{"formula": "BaCaRuAlO6", "sg": "F-43m", "xc": "DFT-HSE06", "remark": "not the ground state", "Debye temperature from elastic constants [K]": 636.7}
{"formula": "Pb3ZnSe4", "sg": "Pm-3m, cubic", "xc": "DFT-HSE06", "Debye temperature from elastic constants [K]": 214.2}
{"formula": "CsRbTe3", "sg": "Cmc21", "xc": "DFT-PBEsol", "Debye temperature from elastic constants [K]": 131.4}
{"formula": "TiCsTe2", "sg": "C2/c, monoclinic", "xc": "PBE0", "Debye temperature from elastic constants [K]": 109.0}
{"formula": "In3BNP3", "sg": "Cm, monoclinic", "xc": "DFT-r2SCAN", "Debye temperature from elastic constants [K]": 391.5}
{"formula": "BiCu3Se4", "sg": "Pmn21, orthorhombic", "xc": "DFT-PBEsol", "Debye temperature from elastic constants [K]": 172.0}
{"formula": "In4PAsSb2", "sg": "Amm2, orthorhombic", "xc": "optPBE-vdW", "Debye temperature from elastic constants [K]": 208.1}
{"formula": "TiTaAl4", "sg": "Cmcm", "xc": "DFT-PBEsol", "Debye temperature from elastic constants [K]": 502.2}